Simulation summary

trigonal Mg2HgZnTe4(11-20) surface (P3m1, no. 156), 9.0 Å thick layer by HSEsol -> computed direct gap Eg,dir 2.361 eV